Computed values

Ge2LaMgRu2 (P4mm, tetragonal) / r2SCAN+rVV10 / DOS within ~0.4 eV of E_F 0.390 states/eV per atom
orthorhombic PtSi, Cu_Pt defect, sublattice concentration 1/16 / r²SCAN / unit-cell edge length a 5.591 Å / lattice parameter b 3.605 Å / c-axis lattice parameter 5.945 Å / avg. dopant–NN distance (10 neighbors) 2.630 Å / lattice volume change on a per-atom basis -0.621 %
SnSi5CGe5 (Cm), neutral Ge-on-Si antisite (site 5 of 5), 36-atom cell / HISS / DOS within ~0.4 eV of E_F 0.045 states/eV per atom
AuBa2N (R3m, rhombohedral) / HSE06 / calculated energy gap 1.46 eV
CuHfMoTi (P4mm, tetragonal), V_Mo^{0} defect, 32-atom supercell / HSE06 / DOS within ~0.4 eV of E_F 0.729 states/eV per atom
Hf5Si4 (P4_12_12, tetragonal), Sb_Si defect (site 1 of 2), sublattice concentration 1/16 / HSE06 / DOS within ~0.4 eV of E_F 0.394 states/eV per atom
Cu3Si2Sr (10-10) (P6_3/mmc, hexagonal), thickness t = 7.0 Å / r²SCAN / ⟨d_NN⟩ 2.465 Å / slab thickness d between the centres of the outermost atoms 6.118 Å / shortest interatomic distance 2.233 Å
ordered CsMgZn3As0.5P2.5 (Fmm2, orthorhombic) / SevenNet-l3i5 (machine-learned potential) / volume 23.3 Å3/atom
AgCNO (P2_1/m, monoclinic), P_O defect, sublattice concentration 1/8 / LDA (remark: doubtful: it includes the strain energy of another functional's geometry) / ΔE_sub 1.64 eV
ordered V2Mo0.75W0.25Ni (I4/mmm, tetragonal) / r2SCAN+rVV10 (remark: doubtful: the cell and its end members may not have kept one structure) / mixing enthalpy with respect to P4/mmm V2MoNi and P4/mmm V2WNi 0.116 meV/atom
Ni4Pt4Ru4Ta3Ti (Immm, orthorhombic) / r²SCAN / ΔH_f -0.52 eV/atom
Ga2AlN3 (Pm), neutral N vacancy (site 4 of 6), 48-atom cell / PBEsol (remark: doubtful: the moment doesn't fit the electron count, so bands are partly filled on this k-mesh) / total spin magnetic moment of the cell 0.703 μB / largest local spin magnetic moment μ_spin 0.059 μB
ordered ZnTe0.5S0.5 (P-4m2, tetragonal) / PBEsol (remark: doubtful) / static k value 10.9
Y2GeMoO8 (I-4), In substituting for Ge, 1 in 4 / r2SCAN+D3(BJ) / calculated maximum gap around the Fermi energy 2.480 eV / calculated E_LUMO − E_HOMO 0.000 eV
Na2PdH4 (I4/mmm), (100) surface, 13.1 Å film / HSE06 / IP 6.57 eV
Al5Ni2Ta (I4/mmm, tetragonal) / r²SCAN / calculated energy gap 0.00 eV